Simulation summary

Crystal & Case & Functional & Remark & Result \\
\hline
CoCl adsorbate on the CoSi(100) slab with mixed Co–Si termination and a pre-existing adlayer of 6.8 CH3 units per nm² & 1.17 nm² cell & RPBE//rev-vdW-DF2 & the same calculation in rev-vdW-DF2 missed its lab check on clean surfaces; the layer rearranges into a higher form than its reference, and a lower one may exist & formation energy (against Co(s), HCl(g) and H2(g)) -0.09 eV; change in adsorption energy from the clean surface (positive if weaker) 0.50 eV \\
CH2C(C)CH2/Ni2Al3(10-11) (Al-terminated) & - & r²SCAN+rVV10//rev-vdW-DF2 & the same calculation in rev-vdW-DF2 missed its lab check & formation energy (against CH4(g) and H2(g)) 3.74 eV \\
interstitial O near the interface of amorphous ZrO2 on amorphous Al2O3 & 5.3 Å into the amorphous ZrO2 from interface 1, bonded to 3 Zr at charge +2, bonded to 3 Zr at charge -2, Fermi level at the VBM of amorphous ZrO2, against O2 molecules & DFT-r2SCAN & one site in one model; not converged with the cell's size; its depth differs with its charge; not checked against measurements & formation energy (charge -2) 2.56 eV \\
atomic H adsorbed on Al/Ni-terminated NiAl(110) precovered with 4.3 N(CH3)2 per nm² & 0.94 nm² cell & RPBE//rev-vdW-DF2 & the same calculation in rev-vdW-DF2 missed its lab check on clean surfaces & formation energy (against H2(g)) -0.27 eV; change in adsorption energy from the clean surface (positive if weaker) -0.09 eV \\
BH2 adsorbed on Rh(211) precovered with 1.7 acac per nm² & 1.78 nm² cell, acac: acetylacetonate & optB88-vdW//rev-vdW-DF2 & the same calculation in rev-vdW-DF2 missed its lab check on clean surfaces; an adsorbed state may be short-lived & formation energy (against BH3(g) and H2(g)) -2.29 eV \\
H* on Si-terminated NbSi2(10-12) with O preadsorbed at a coverage of 13.7 nm⁻² & 1.53 nm² cell & rev-vdW-DF2 & this method missed its lab check on clean surfaces; the surface itself rearranges; the layer rearranges into a lower form than its reference; may include a further rebuilding of the surface & formation energy (against H2(g)) -0.36 eV; change in adsorption energy from the clean surface (positive if weaker) 0.09 eV \\
interstitial H near the Si(001)/SiO2 interface & 0.5 Å into the Si from interface 1, bonded to 1 O at charge +1, bonded to 1 Si at charge -1, Fermi level at the VBM of Si, against H2 molecules & DFT-r2SCAN & one site in one model; not checked against measurements & formation energy (charge 0) 1.27 eV \\
O vacancy holding one H in amorphous In-Sn oxide (In:Sn = 9:1) & mean over sites, Fermi level at the conduction band minimum, against ½O2 and ½H2 & DFT-r2SCAN & a learned potential made the glass; not checked against measurements; some of its traps are shallow in r2SCAN, and may ionise in a larger cell & formation energy (charge +1) 2.46 eV \\
atomic H adsorbed on Al/Rh-terminated RhAl(110) precovered with 7.9 CH3 per nm² & 1.01 nm² cell & RPBE//rev-vdW-DF2 & the same calculation in rev-vdW-DF2 missed its lab check on clean surfaces & formation energy (against H2(g)) -0.01 eV; change in adsorption energy from the clean surface (positive if weaker) 0.36 eV \\
Al(CH3)2 on θ-CuAl2(001), Al-terminated, precovered with hfac at 2.2 nm⁻² & 1.83 nm² cell, hfac: hexafluoroacetylacetonate & rev-vdW-DF2 & this method missed its lab check on clean surfaces; the layer rearranges into a lower form than its reference; the layer has a lower arrangement that the search missed; the search may have missed a lower arrangement of the layer & formation energy (against Al(s), CH4(g) and H2(g)) 0.73 eV \\
interstitial F in amorphous Ga-Zn oxide (Ga:Zn = 1:1) & mean over 4 sites with 2 Zn around the defect's anion, Fermi level at the conduction band minimum, against ½F2 & DFT-HSE06 & a learned potential made the glass; not checked against measurements & formation energy (charge -1) -3.72 eV \\
Ir(CH2CHCH2)(CH2CCH2)* on Si-terminated IrSi(011) (b < a < c) at a preadsorbed Si coverage of 15.3 nm⁻² & 1.57 nm² cell & RPBE//rev-vdW-DF2 & the same calculation in rev-vdW-DF2 missed its lab check on clean surfaces; the surface itself rearranges; the layer is metastable & formation energy (against Ir(s), CH4(g) and H2(g)) 6.14 eV \\
an O vacancy in amorphous In-W oxide (In:W = 5:1) & mean over 7 sites with 4 In around the O site, Fermi level at the conduction band minimum, against ½O2 & DFT-HSE06 & a learned potential made the glass; not checked against measurements; single trapped electrons weren't searched, and may be lower in hybrids; at some sites another trap is over 1 eV lower & formation energy (charge 0) 3.41 eV \\
interstitial H atom near the interface of Al0.25Ga0.75As strained in-plane to GaAs(001) & 7.0 Å into the GaAs from interface 2, bonded to 1 As + 1 Ga at charge +1, bonded to 1 Ga at charge -1, Fermi level at the VBM of GaAs, against H2 molecules & DFT-HSE06 & one site in one model; not checked against measurements & formation energy (charge +1) 0.82 eV; formation energy (charge 0) 2.05 eV \\
PCH3 adsorbed on the Al/Cu-terminated (001) surface of η2-CuAl, indexed with b < c < a & - & rev-vdW-DF2 & this method missed its lab check & formation energy (against CH4(g), PH3(g) and H2(g)) -0.72 eV \\
near-interfacial V_N in an amorphous Al2O3/Si3N4 bilayer, both layers amorphous & 1.8 Å into the amorphous Si3N4 from interface 2, at a site bonded to 3 Si, Fermi level at the VBM of amorphous Si3N4, against N2 molecules & DFT-HSE06 & one site in one model; not checked against measurements & formation energy (charge +3) -0.78 eV; formation energy (charge +2) 0.53 eV; formation energy (charge +1) 1.02 eV; formation energy (charge 0) 3.86 eV; formation energy (charge -1) 6.79 eV \\
interstitial oxygen in amorphous indium gallium zinc oxide (In:Ga:Zn = 1:3:2) & at a site where it rests at charge 0 as a peroxide ion, with O bonded to Ga at 1.88 Å, Zn at 2.05 Å, and O bonded to Zn at 2.13 Å, In at 2.21 Å, Fermi level at the conduction band minimum, against ½O2 & HISS & a learned potential made the glass; not checked against measurements, and a related check on crystals missed; a single hole may be bound too weakly; one site in one model & formation energy (charge -1) -0.18 eV \\
interstitial H near the interface of Al2O3 on In0.5Ga0.5As(110) & 0.1 Å into the In0.5Ga0.5As from interface 2, the lower (110) face of In0.5Ga0.5As against Al2O3, bonded to 1 As at charge +1, bonded to 1 Ga at charge -1, Fermi level at the VBM of In0.5Ga0.5As, against H2 molecules & DFT-HSE06 & one site in one model; not checked against measurements & formation energy (charge 0) 1.17 eV; formation energy (charge -1) 1.21 eV \\
COOH adsorbed on Ir(111) already carrying 7.8 Cl adatoms per square nanometre & 1.03 nm² cell & rev-vdW-DF2 & this method missed its lab check on clean surfaces; the layer rearranges into a higher form than its reference, and a lower one may exist; the search may have missed a lower arrangement of the layer & formation energy (against H2O(g), CH4(g) and H2(g)) 1.56 eV; change in adsorption energy from the clean surface (positive if weaker) 0.54 eV \\
interstitial O near the interface of SiO2 on the polar faces of Al0.25Ga0.75N & 0.5 Å into the amorphous SiO2 from interface 2, the N face, (000-1), of Al0.25Ga0.75N against SiO2, bonded to 2 Si at charge 0, bonded to 1 Ga + 1 Si at charge -2, Fermi level at the VBM of Al0.25Ga0.75N, against O2 molecules & HISS & one site in one model; the defect moves or rebonds away from this site; not checked against measurements & formation energy (charge 0) -0.78 eV \\
ZrF adsorbed on Al-terminated D023-ZrAl3(110) & - & rev-vdW-DF2 & this method missed its lab check & formation energy (against Zr(s), HF(g) and H2(g)) -2.05 eV \\
O interstitial in amorphous In-Zn-O (In:Zn = 1:3) & at a site where it rests at charge 0 as a peroxide ion, with O bonded to Zn at 1.98 Å, Zn at 2.00 Å, and O bonded to Zn at 1.99 Å, In at 2.14 Å, Fermi level at the conduction band minimum, against ½O2 & DFT-r2SCAN & a learned potential made the glass; not checked against measurements, and a related check on crystals missed; a single hole may be bound too weakly; one site in one model; includes a lasting rearrangement of the glass & formation energy (charge -1) 0.45 eV \\
an O vacancy near the interface of HfO2 on Ge(001) & 4.6 Å into the amorphous HfO2 from interface 1, the upper (001) face of Ge against HfO2, at a site bonded to 3 Hf, Fermi level at the VBM of Ge, against O2 molecules & DFT-HSE06 & one site in one model; includes a wider rearrangement of the stack; a lower structure may be missing; not checked against measurements & formation energy (charge +2) 0.97 eV \\
a Si vacancy near the interface of Si2N2O on Si(001) & 2.3 Å into the Si from interface 1, at a site bonded to 4 Si, Fermi level at the VBM of Si, against Si & DFT-r2SCAN & one site in one model; includes a wider rearrangement of the stack; not converged with the cell's size; not checked against measurements & formation energy (charge +2) 2.76 eV \\
S-on-O substitution near the interface between an amorphous HfO2 overlayer and a MoS2 monolayer & 5.5 Å into the amorphous HfO2 from interface 2, at a site bonded to 3 Hf, Fermi level at the VBM of monolayer MoS2, against orthorhombic S8 and O2 molecules & HSE06+D3(BJ) & one site in one model; not checked against measurements & formation energy (charge +3) -0.04 eV; formation energy (charge +1) 3.12 eV; formation energy (charge 0) 4.27 eV \\
gallium on the hafnium site near the interface of a-HfO2 on a-InGaZn4O7 & 1.2 Å into the amorphous HfO2 from interface 2, at a site bonded to 6 O, Fermi level at the VBM of amorphous InGaZn4O7, against α-Ga and hcp Hf & DFT-r2SCAN & one site in one model; not checked against measurements & formation energy (charge 0) 6.68 eV \\
CH3CHI adsorbed on Ru(0001) precovered with 2.9 CH2CHCH2 per nm² & 1.02 nm² cell & r²SCAN+rVV10//rev-vdW-DF2 & the same calculation in rev-vdW-DF2 missed its lab check on clean surfaces; an adsorbed state may be short-lived & formation energy (against CH4(g), HI(g) and H2(g)) 0.85 eV; change in adsorption energy from the clean surface (positive if weaker) -1.08 eV \\
atomic O on I-precovered Mo(110) (5.3 I/nm²) & 1.12 nm² cell & r²SCAN+rVV10//rev-vdW-DF2 & the same calculation in rev-vdW-DF2 missed its lab check on clean surfaces & formation energy (against H2O(g) and H2(g)) -1.61 eV; change in adsorption energy from the clean surface (positive if weaker) 0.31 eV \\
single As vacancy near where Al2O3 meets the In-terminated (001) face of InAs & 8.2 Å into the InAs from interface 2, the lower cation-terminated (001) face of InAs against Al2O3, at a site bonded to 4 In, Fermi level at the VBM of InAs, against grey As & HISS & one site in one model; includes a wider rearrangement of the stack; not checked against measurements & formation energy (charge -3) 6.98 eV \\
near-interfacial arsenic vacancy in the HfO2/GaAs(110) system & 0.9 Å into the GaAs from interface 1, the upper (110) face of GaAs against HfO2, at a site bonded to 3 Ga + 1 Hf, Fermi level at the VBM of GaAs, against grey As & HISS & one site in one model; includes a wider rearrangement of the stack; not converged with the cell's size; not checked against measurements & formation energy (charge +1) 1.43 eV; formation energy (charge 0) 2.42 eV; formation energy (charge -1) 3.20 eV \\
single F-for-O substitution in an amorphous oxide with cation composition In:Ga:Zn = 2:2:1 & at an O site originally bonded to In at 2.05 Å, In at 2.13 Å, In at 2.16 Å, Fermi level at the conduction band minimum, against ½F2 and ½O2 & HSE06 (relaxed in HSE06) & a learned potential made the glass; not checked against measurements; one site in one model; includes a lasting rearrangement of the glass & formation energy (charge -1) -0.39 eV \\
N(CH3)2 on the Co/Si-terminated (110) surface of CoSi2 & - & RPBE//rev-vdW-DF2 & the same calculation in rev-vdW-DF2 missed its lab check & formation energy (against CH4(g), NH3(g) and H2(g)) 1.93 eV \\